First-principles data

According to DFT-r2SCAN, Li substituting for Ti (12-fold site) in Ti5Se4 [I4/m] (10% Li) has a D(E) averaged from about 0.4 eV below to about 0.4 eV above E_F of 0.681 states/eV per atom.
At the optB88-vdW level, a neutral oxygen interstitial (O_i) in trigonal Pt2TaS3Se3 [P3m1, No. 156] (36-site supercell) shows a D(E) averaged from about 0.4 eV below to about 0.4 eV above E_F of 0.178 states/eV per atom.
According to HISS, P substituting for N (site 7 of 7) in V2W6CN7 [P3m1] (14.3% P) has a D(E) averaged from about 0.4 eV below to about 0.4 eV above E_F of 0.302 states/eV per atom.
At the r2SCAN+SOC level, neutral antisite tin on the gallium sublattice (Sn_Ga) in hexagonal SnGaZr4C2 [P-6m2, No. 187] (32-site supercell) shows a D(E) averaged from about 0.4 eV below to about 0.4 eV above E_F of 0.309 states/eV per atom.
According to DFT-r2SCAN, a neutral Ni vacancy in LaNiGe [P63/mmc] (24-atom cell) has a D(E) averaged from about 0.4 eV below to about 0.4 eV above E_F of 0.847 states/eV per atom.
At the DFT-PBEsol level, a neutral Sn vacancy in MgPt6Sn [P4/mmm] (32-atom cell) shows a D(E) averaged from about 0.4 eV below to about 0.4 eV above E_F of 0.714 states/eV per atom.
At the LDA (VWN) level, L12 FeNi3 [Pm-3m, No. 221] shows a D(E) averaged from about 0.4 eV below to about 0.4 eV above E_F of 0.934 states/eV per atom, a spin polarization P close to the Fermi level of -58.19 % and a maximum site-projected spin moment of 2.794 μ_B. Experiment gives FeNi3 (Pm-3m) an ordered moment of 2.97 μB (Cu3Au type (L1_2), for Fe, 298 K, neutron diffraction and magnetization).
According to r2SCAN+rVV10+SOC, tetragonal Pd5ScAs [P4/mmm, No. 123] has a D(E) averaged from about 0.4 eV below to about 0.4 eV above E_F of 0.235 states/eV per atom.
According to HSE12s, a neutral vacant platinum site (Va_Pt) (7-fold site) in rhombohedral Cu2Pt7Ba3 [R-3m, No. 166] (36-site supercell) has a D(E) averaged from about 0.4 eV below to about 0.4 eV above E_F of 0.251 states/eV per atom.
At the r2SCAN+SOC level, monoclinic CdCuPt2Sc4 [C2/m, No. 12] shows a D(E) averaged from about 0.4 eV below to about 0.4 eV above E_F of 0.576 states/eV per atom.
At the r2SCAN+D3(BJ) level, neutral antisite germanium on the vanadium sublattice (Ge_V) (13-fold site) in trigonal V6Ge2P [P31m, No. 157] (27-site supercell) shows a D(E) averaged from about 0.4 eV below to about 0.4 eV above E_F of 0.775 states/eV per atom.
According to OFR2, a substitutional tantalum impurity at the niobium site (Ta_Nb) in hexagonal NbHfCS [P-6m2, No. 187] (substituted fraction x = 1/8) has a D(E) averaged from about 0.4 eV below to about 0.4 eV above E_F of 0.345 states/eV per atom.
According to BEEF-vdW, orthorhombic PtFeRuV [Pmmm, No. 47] (remark: doubtful) has a D(E) averaged from about 0.4 eV below to about 0.4 eV above E_F of 0.946 states/eV per atom, a spin polarization P close to the Fermi level of -23.36 % and a maximum site-projected spin moment of 2.476 μ_B.
At the HISS level, a substitutional fluorine impurity at the nitrogen site (F_N) (next to 2 Nb, 1 Ti and 3 W) in orthorhombic W2NbTiN4 [Amm2, No. 38] (substituted fraction x = 1/12) shows a D(E) averaged from about 0.4 eV below to about 0.4 eV above E_F of 0.177 states/eV per atom.
According to DFT-PBEsol, a neutral vacant vanadium site (Va_V) (next to 4 C and 2 N) in orthorhombic V2Hf2C3N [Pmmm, No. 47] (32-site supercell) has a D(E) averaged from about 0.4 eV below to about 0.4 eV above E_F of 0.450 states/eV per atom.
According to DFT-r2SCAN, a neutral O interstitial in W3Mo [P4/mmm] (32-atom cell) has a D(E) averaged from about 0.4 eV below to about 0.4 eV above E_F of 0.477 states/eV per atom.
At the optB88-vdW level, a substitutional nitrogen impurity at the oxygen site (N_O) in tetragonal ruthenia (RuO2) [P4_2/mnm, No. 136] (doped with 25% nitrogen) shows a D(E) averaged from about 0.4 eV below to about 0.4 eV above E_F of 0.847 states/eV per atom.
According to DFT-PBEsol, a neutral oxygen interstitial (O_i) in monoclinic Y6AsSe5 [C2/m, No. 12] (36-site supercell) has a D(E) averaged from about 0.4 eV below to about 0.4 eV above E_F of 0.397 states/eV per atom.
At the vdW-DF-C09 level, ScPt5Pd2 [I4/mmm] shows a D(E) averaged from about 0.4 eV below to about 0.4 eV above E_F of 0.910 states/eV per atom.
At the DFT-PBEsol level, a neutral vacant tin site (Va_Sn) (site 2 of 3) in monoclinic Sn3Ge7Si6 [Cm, No. 8] (32-site supercell) shows a D(E) averaged from about 0.4 eV below to about 0.4 eV above E_F of 0.206 states/eV per atom.
According to DFT-r2SCAN, a substitutional gold impurity at the silver site (Au_Ag) in tetragonal Ag2Pd4La [I4/mmm, No. 139] (substituted fraction x = 1/8) has a D(E) averaged from about 0.4 eV below to about 0.4 eV above E_F of 0.366 states/eV per atom.
According to DFT-HSE06, a neutral vacant germanium site (Va_Ge) in hexagonal Zn2Ca2SiGe [P-6m2, No. 187] (24-site supercell) has a D(E) averaged from about 0.4 eV below to about 0.4 eV above E_F of 0.277 states/eV per atom.
According to r2SCAN+SOC, monoclinic Ga2Sr3As4 [C2/m, No. 12] has a D(E) averaged from about 0.4 eV below to about 0.4 eV above E_F of 0.070 states/eV per atom.
At the r2SCAN+SOC level, a neutral gallium interstitial (Ga_i) in tetragonal Ga3Au4La2Sb [P-4m2, No. 115] (30-site supercell) shows a D(E) averaged from about 0.4 eV below to about 0.4 eV above E_F of 0.426 states/eV per atom.